First-principles data

## montroydite (mercury(II) oxide)
rev-vdW-DF2 results
interchain binding energy: 186 meV/Å